A neutral V_{Hf} center (4-fold site) in HfGe₂N₄ (R3m, #160) (28 atoms per supercell) was studied in GGA-PBEsol, where its mean outward relaxation of the nearest neighbours around the defect equals 0.139 Å and its greatest distance moved by any host atom equals 0.156 Å.
Within r²SCAN, a neutral Sn_{Se} center (site 1 of 2) in Pb₅SnS₄Se₂ (P2/m, #10) (24 atoms per supercell) is found to have a mean outward relaxation of the nearest neighbours around the defect of 0.007 Å and a greatest distance moved by any host atom of 0.120 Å.
Within GGA-PBEsol, a neutral V_{O} center (next to 3 Ga and 1 In) in Ga₂CuInO₄ (P6̄m2, #187) (32 atoms per supercell) is found to have a mean outward relaxation of the nearest neighbours around the defect of -0.106 Å and a greatest distance moved by any host atom of 0.520 Å.
A neutral V_{W} center (next to 6 S) in tungsten sulfoselenide (P3̄m1, #164) (36 atoms per supercell) was studied in PBE+D3(BJ), where its mean outward relaxation of the nearest neighbours around the defect equals 0.017 Å and its greatest distance moved by any host atom equals 0.310 Å.
Within GGA-PBEsol, a neutral Cr_{Pt} center in A15 PtCr₃ (Pm3̄n, #223) (32 atoms per supercell) is found to have a mean outward relaxation of the nearest neighbours around the defect of -0.077 Å and a greatest distance moved by any host atom of 0.083 Å.
Within GGA-PBEsol, a neutral Mn vacancy (next to 1 As, 4 Cu and 4 Sb) in Cu2Mn2AsSb (P4mm) (24-atom cell) (remark: not the ground state) is found to have a mean outward relaxation of the nearest neighbours around the defect of -0.025 Å and a greatest distance moved by any host atom of 0.072 Å.
A neutral Ge_{Si} center (site 4 of 4) in Ge₂Si (P3m1, #156) (48 atoms per supercell) was studied in GGA-PBEsol, where its mean outward relaxation of the nearest neighbours around the defect equals 0.035 Å and its greatest distance moved by any host atom equals 0.045 Å.
A neutral Ti_{Sn} center in SnAlMo₂Ti₄ (R3̄m, #166) (32 atoms per supercell) was studied in GGA-PBE, where its mean outward relaxation of the nearest neighbours around the defect equals -0.076 Å and its greatest distance moved by any host atom equals 0.081 Å.
A neutral Sb-on-As antisite (site 3 of 3) in In3AlAs3Sb (R3m) (32-atom cell) was studied in GGA-PBEsol, where its mean outward relaxation of the nearest neighbours around the defect equals 0.119 Å and its greatest distance moved by any host atom equals 0.123 Å.
Within r²SCAN, a neutral V_{Hf} center in ReHfSi (P31m, #157) (27 atoms per supercell) is found to have a mean outward relaxation of the nearest neighbours around the defect of -0.062 Å and a greatest distance moved by any host atom of 0.186 Å.
A neutral V_{In} center (next to 4 P) in In₅P₄Sb (I4̄, #82) (30 atoms per supercell) was studied in GGA-PBEsol, where its mean outward relaxation of the nearest neighbours around the defect equals -0.241 Å and its greatest distance moved by any host atom equals 0.243 Å.
A neutral Hf-on-Zr antisite (site 1 of 2) in HfZr3O8 (Amm2) (24-atom cell) was studied in GGA-PBEsol, where its mean outward relaxation of the nearest neighbours around the defect equals -0.007 Å and its greatest distance moved by any host atom equals 0.010 Å.
Within r²SCAN, a neutral Pt vacancy in K2PtC2 (P-3m1) (30-atom cell) is found to have a mean outward relaxation of the nearest neighbours around the defect of -0.001 Å and a greatest distance moved by any host atom of 0.100 Å.
A neutral Sb_{Ge} center in GeBi₂Sb₂Te₇ (P3m1, #156) (48 atoms per supercell) was studied in rVV10, where its mean outward relaxation of the nearest neighbours around the defect equals 0.066 Å and its greatest distance moved by any host atom equals 0.110 Å.
A neutral V_{Pt} center in Pt₂TiSe₆ (P3̄m1, #164) (36 atoms per supercell) was studied in PBE+D3(BJ), where its mean outward relaxation of the nearest neighbours around the defect equals -0.128 Å and its greatest distance moved by any host atom equals 0.503 Å.
A neutral In vacancy (site 1 of 2) in Mg3In2SiO8 (P1) (28-atom cell) was studied in r²SCAN, where its mean outward relaxation of the nearest neighbours around the defect equals 0.163 Å and its greatest distance moved by any host atom equals 0.280 Å.